DFT results

## MgS₂O₆F₂ in P3̄, no. 147
r2SCAN+rVV10 shifted to the HSE06 gap results
zero-frequency electronic refractive index: 1.50
electronic contribution to the dielectric constant: 2.25
n(589 nm): 1.51
static electronic birefringence: 0.058
optical anisotropy Δn (589 nm): 0.060
constringence: 93

## C₁₂H₁₅ClO₃ in P2₁, no. 4
r2SCAN+rVV10 shifted to the HSE06 gap results
zero-frequency electronic refractive index: 1.67
electronic contribution to the dielectric constant: 2.78
n(589 nm): 1.68
static electronic birefringence: 0.045
optical anisotropy Δn (589 nm): 0.047
constringence: 57

## Ti₅Mn₃Y₃Ca₅O₂₄ in P1, no. 1
r2SCAN+U shifted to the HSE06 gap results
zero-frequency electronic refractive index: 2.26
electronic contribution to the dielectric constant: 5.13
n(589 nm): 2.66
static electronic birefringence: 0.100
optical anisotropy Δn (589 nm): 0.661
lowest photon energy with direct absorption coefficient α_dir ≥ 1 μm⁻¹: 2.06 eV

## C₁₂H₁₁NO₃ in P1̄, no. 2
r2SCAN+rVV10 shifted to the HSE06 gap results
zero-frequency electronic refractive index: 1.76
electronic contribution to the dielectric constant: 3.11
n(589 nm): 1.81
static electronic birefringence: 0.254
optical anisotropy Δn (589 nm): 0.282
constringence: 24

## Rb2Os3TaO12 in R-3m
r2SCAN shifted to the HSE06 gap results
zero-frequency electronic refractive index: 3.60
electronic contribution to the dielectric constant: 12.9
n(589 nm): 2.46
static electronic birefringence: 1.298
optical anisotropy Δn (589 nm): 0.880
lowest photon energy with direct absorption coefficient α_dir ≥ 1 μm⁻¹: 0.98 eV

## U₃CdNa₄N₈ in R3̄m, no. 166
r2SCAN shifted to the HSE06 gap results
zero-frequency electronic refractive index: 2.57
electronic contribution to the dielectric constant: 6.59
n(589 nm): 2.80
static electronic birefringence: 0.542
optical anisotropy Δn (589 nm): 0.705
lowest photon energy with direct absorption coefficient α_dir ≥ 1 μm⁻¹: 2.45 eV

## PdRbF₅ in Imma, no. 74
r2SCAN shifted to the HSE06 gap results
zero-frequency electronic refractive index: 1.70
electronic contribution to the dielectric constant: 2.88
n(589 nm): 1.78
static electronic birefringence: 0.044
optical anisotropy Δn (589 nm): 0.106
lowest photon energy with direct absorption coefficient α_dir ≥ 1 μm⁻¹: 2.87 eV

## In₂AgAsS₂ in I4̄m2, no. 119
r2SCAN+rVV10 shifted to the HSE06 gap results
zero-frequency electronic refractive index: 2.85
electronic contribution to the dielectric constant: 8.10
n(589 nm): 2.87
static electronic birefringence: 0.030
optical anisotropy Δn (589 nm): 0.090
lowest photon energy with direct absorption coefficient α_dir ≥ 1 μm⁻¹: 0.82 eV

## SnNiLa₂O₆ in R3̄, no. 148
r2SCAN+U shifted to the HSE06 gap results
zero-frequency electronic refractive index: 2.07
electronic contribution to the dielectric constant: 4.29
n(589 nm): 2.11
static electronic birefringence: 0.073
optical anisotropy Δn (589 nm): 0.077
constringence: 37

## Ru₂CaO₆ in P3̄1m, no. 162
r2SCAN shifted to the HSE06 gap results
zero-frequency electronic refractive index: 2.59
electronic contribution to the dielectric constant: 6.69
n(589 nm): 3.01
static electronic birefringence: 0.427
optical anisotropy Δn (589 nm): 0.611
lowest photon energy with direct absorption coefficient α_dir ≥ 1 μm⁻¹: 2.52 eV

## C₁₀H₈N₂O₃S in P1̄, no. 2
r2SCAN+rVV10 shifted to the HSE06 gap results
zero-frequency electronic refractive index: 1.86
electronic contribution to the dielectric constant: 3.45
n(589 nm): 1.93
static electronic birefringence: 0.526
optical anisotropy Δn (589 nm): 0.637
constringence: 15

## Na₂FeCO₇P in P2₁/m, no. 11
r2SCAN+U shifted to the HSE06 gap results
zero-frequency electronic refractive index: 1.64
electronic contribution to the dielectric constant: 2.70
n(589 nm): 1.68
static electronic birefringence: 0.119
optical anisotropy Δn (589 nm): 0.135
constringence: 25

## GaPO₃Se in P1, no. 1
r2SCAN shifted to the HSE06 gap results
zero-frequency electronic refractive index: 1.81
electronic contribution to the dielectric constant: 3.29
n(589 nm): 1.85
static electronic birefringence: 0.262
optical anisotropy Δn (589 nm): 0.291
constringence: 33

## Ag₆BaTe₄ in Cm, no. 8
r2SCAN+rVV10 shifted to the HSE06 gap results
zero-frequency electronic refractive index: 3.31
electronic contribution to the dielectric constant: 10.9
n(589 nm): 3.93
static electronic birefringence: 0.142
optical anisotropy Δn (589 nm): 0.559
lowest photon energy with direct absorption coefficient α_dir ≥ 1 μm⁻¹: 0.75 eV

## Al₃Tl₂NaF₁₂ in R3̄m, no. 166
r2SCAN shifted to the HSE06 gap results
zero-frequency electronic refractive index: 1.54
electronic contribution to the dielectric constant: 2.38
n(589 nm): 1.56
static electronic birefringence: 0.005
optical anisotropy Δn (589 nm): 0.006
constringence: 48

## LiSrGdSe3 in C2/m
r2SCAN+rVV10 shifted to the HSE06 gap results
zero-frequency electronic refractive index: 2.41
electronic contribution to the dielectric constant: 5.79
n(589 nm): 2.58
static electronic birefringence: 0.058
optical anisotropy Δn (589 nm): 0.080
lowest photon energy with direct absorption coefficient α_dir ≥ 1 μm⁻¹: 2.59 eV